Calculated properties

Al2Ga5Zn4 in C2/m, (100) facet, thickness t = 10.4 Å; LDA; calculated band gap: 0.00 eV
Sr2AuBi in Fm-3m, (110) surface, 11.1 Å film; HSE06; electron affinity: 2.74 eV
MgHfBi in I4/mmm, Mo substituting for Hf, 1 in 10; PBEsol; density of states within about 0.4 eV of the Fermi level: 0.445 states/eV per atom
Ti2WHfO8 in Cmmm, (010) facet, thickness t = 10.0 Å; r2SCAN+D3(BJ)-ATM; surface energy: 0.87 J/m2